Ti6ZnBi (P-6m2)
functional: r²SCAN
mean Bader effective charge QB of Ti: 0.49 e
mean Bader effective charge QB of Zn: -1.19 e
mean Bader effective charge QB of Bi: -1.73 e

orthorhombic Y12Ni5Al (Immm)
functional: r²SCAN
unscreened Drude plasma energy: 1.71 eV
first (lowest) plasmon energy: 12.42 eV
−ε1/ε2 at 633 nm: 0.16
solar absorptance of an opaque sample: 43 %
fraction of daylight transmitted by a 10-nm-thick film: 28 %
width of the energy range where the principal components of Re ε differ in sign: 0.00 eV

La2RuPt3Al4 (P-4m2)
functional: r²SCAN
Pt 5d orbital occupancy per atom: 9.0
mean energy of the filled platinum 5d states measured from the Fermi level: -3.89 eV
Al 3p orbital occupancy per atom: 2.1
mean energy of the filled aluminum 3p states measured from the Fermi level: -3.19 eV

monoclinic BaPt2Sn2 (C2/m)
functional: r²SCAN
volume per atom: 25.6 Å^3/atom

rhombohedral K3LiPb3O8 (R-3m)
functional: r²SCAN
Pugh's ratio B/G: 1.87
longitudinal wave velocity: 4.44 km/s
transverse acoustic velocity: 2.48 km/s
average sound velocity: 2.76 km/s
Debye characteristic temperature: 329 K
lower limit of lattice thermal conductivity: 0.84 W/m·K

hexagonal Rb6BiSb (P-6m2)
functional: r²SCAN+rVV10
distance to the convex hull: 4 meV/atom
atomization energy per atom: 1.79 eV atom⁻¹
density ρ: 3.57 g/cm3
SOC-corrected formation energy: -0.493 eV atom⁻¹

VO2 (C2/c)
functional: r²SCAN+U
effective density of states at the valence band edge at room temperature: 1.3e+20 cm^-3
energy offset ΔE to the next same-spin valence band: 0.00 eV
energy spacing ΔE between the α- and β-spin valence-band tops: 1.65 eV

cubic La4Ge3 (I-43d)
functional: r²SCAN
reflectivity at 450 nm: 43 %
reflectivity at 550 nm: 45 %
reflectivity at 633 nm: 43 %
reflectivity at 650 nm: 44 %

hexagonal K3ReF8 (P63mc)
functional: r²SCAN
Vzz at the K nucleus: -1.09 ×10²¹ V/m²
EFG asymmetry (K): 0.16
abs(CQ) for K: 1.58 MHz
highest nuclear quadrupole resonance frequency of potassium: 0.796 MHz
Vzz at the Re nucleus: 18.7 ×10²¹ V/m²
EFG asymmetry (Re): 0.00

Co2RhIr2 (Cmmm)
functional: r²SCAN
Co 3d partial density of states at the Fermi level per eV per Co atom: 0.78
Rh 4d partial density of states at the Fermi level per eV per Rh atom: 1.36
Ir 5d partial density of states at the Fermi level per eV per Ir atom: 0.90

trigonal Ta3VCr7Al (P3m1)
functional: r²SCAN
real part of the dielectric function at 633 nm: 7.3
imaginary part of the dielectric function at 633 nm: 34

monoclinic Sr4CrMoO8 (C2/m)
functional: GW (G₀W₀@r²SCAN)
computed band gap: 1.64 eV

C28H24N6NiO4S4 (P-1)
functional: r²SCAN+rVV10
mh* along b: 2.4 m_0

orthorhombic KNaAs3 (Fmmm)
functional: r²SCAN+rVV10
volume per atom: 26.9 Å^3/atom

Y2Pt4CuAs3 (P-4m2)
functional: r²SCAN
DOS at the Fermi level: 0.48 per eV per atom

tetragonal HfPd6Bi (P4/mmm)
functional: r²SCAN
reflectivity at 450 nm: 58 %
reflectivity at 550 nm: 60 %
reflectivity at 633 nm: 53 %
reflectivity at 650 nm: 53 %